Computed values

| Crystal | Space group | Theory | Result |
|---|---|---|---|
| BiLa3N | P63/mmc, #194 | r2SCAN+rVV10 | average volume per atom 26.5 A^3/atom |
| SrSe3 | P-421m | r2SCAN+rVV10 shifted to the HSE06 gap | refractive index extrapolated to infinite wavelength 2.84; ε∞ 8.09; refractive index n (λ = 589 nm) 3.28; Δn (long-wavelength limit) 0.078; 589 nm birefringence 0.177; lowest photon energy with direct absorption coefficient α_dir ≥ 1 μm⁻¹ 2.15 eV |
| CrF11Hf2Na | P-1, #2 | r2SCAN+U | magnitude of the Cr spin magnetic moment with spin-orbit coupling 3.13 Bohr magnetons; total spin magnetization with SOC 4.00 μB per formula unit |
| Bi2Pb2STe4 | P-3m1, #164 | r2SCAN+rVV10 | effective mass of electrons 0.18 mₑ |